Computed values

Al1 Fe2 Hf1 (space group P4/mmm)
functional: BEEF-vdW
elastic constant C13: 114.5 GPa
elastic constant C33: 243.7 GPa
elastic constant C44: 92.83 GPa
largest atomic spin magnetic moment: 0.518 μB
ν (Hill average): 0.274

LaHg2 (space group P6/mmm), (11-20) surface, 7.5 Å film
functional: DFT-PBEsol
WF: 3.9 eV

V4AgTe8 (space group I-4m2), neutral Te vacancy (4-fold site), 26-atom cell
functional: DFT-PBEsol
density of states N(E) averaged over approximately EF ± 0.4 eV: 0.608 states/eV per atom
degree of spin polarisation around EF: 20.31 %
cell spin magnetic moment: 12.71 μB
largest atomic spin magnetic moment: 1.662 μB

(110) Al2 B2 Fe3 surface (space group Cmmm), 8.5 Å film
functional: DFT-PBEsol
calculated bandgap energy: 0.0 eV